Calculated properties

Crystal & Symmetry & System & Method & Remark & Density of states within about 0.4 eV of the Fermi level [states/eV per atom] \\
\hline
HfTi3Ge2Si6 & C2 & As substituting for Ge (10-fold site), 1 in 6 & SOGGA11 & - & 0.345 \\
SnAlPt5 & P4/mmm & - & PBEsol & - & 0.510 \\
ordered W0.5Mo0.5 & Amm2 & neutral antisite Mo on the W sublattice (MoW) (site 3 of 3), 36-atom simulation cell & r²SCAN & - & 0.549 \\
Cu3AsS4 & I-42m & Pb at the Cu position (PbCu) (site 1 of 2), 1 out of 15 & LDA & - & 0.274 \\
In2Pd4ZrHf & P-6m2 & neutral Pd vacancy defect (VPd) (next to 3 Hf, 3 In, 4 Pd and 1 Zr), 32-atom simulation cell & vdW-DF3-opt1 & - & 0.555 \\
Ti5Se4 & I4/m & W at the Ti position (WTi) (7-fold site), 1 out of 15 & PBEsol & - & 0.646 \\
LaYInGa & P4mm & neutral In-on-La antisite, 32-atom cell & r²SCAN & - & 0.569 \\
Ta & Im-3m & substitutional Hf impurity (HfTa), 1 out of 32 & PBEsol & - & 1.296 \\
AuPt3La2Si4 & P-4m2 & neutral native La interstitial (La(i)), 30-atom simulation cell & r2SCAN+rVV10 & - & 0.335 \\
Al4Ni2NbTa & Cm & Sn at the Ta position (SnTa), 1 out of 4 & HSE06 & - & 0.392 \\
SnHfTe4 & P3m1 & - & HSE06+D3(BJ) & - & 0.177 \\
Te6AsP7 & Pm & - & v2-sregTM & - & 0.239 \\
Y8O3N3 & C222 & - & optB88-vdW & - & 0.527 \\
Bi2K2RbCs3 & P3m1 & - & PBEsol & - & 0.764 \\
Pt2RhSc & P4/mmm & Mg at the Sc position (MgSc), 1 out of 8 & LDA & - & 0.821 \\
Zn3IrHf4 & Pmmm & neutral Hf vacancy defect (VHf) (next to 6 Hf, 4 Ir and 4 Zn), 32-atom simulation cell & SCAN+rVV10 & - & 0.503 \\
Ag3O & P-31m & - & BEEF-vdW & - & 0.232 \\
Al2Pt3La & Cmcm & neutral native La interstitial (La(i)), 24-atom simulation cell & HSE06 & - & 0.363 \\
BiAu2Mg & P4/mmm & neutral antisite Au on the Mg sublattice (AuMg), 32-atom simulation cell & HSE06 & - & 0.289 \\
Cu2ScMg & Fm-3m & - & SOGGA & - & 0.630 \\
ZnPt2Sc & I4/mmm & neutral Zn vacancy defect (VZn), 32-atom simulation cell & HSE03 & - & 0.261 \\
CuAu3 & Cmmm & - & r²SCAN & - & 0.267 \\
Si4C & Imm2 & Bi at the Si position (BiSi) (site 2 of 5), 1 out of 40 & HSE06 & - & 0.082 \\
CoIrMn6 & P-6m2 & Pd at the Co position (PdCo), 1 out of 6 & HISS & doubtful: the cell isn't fully relaxed & 0.471 \\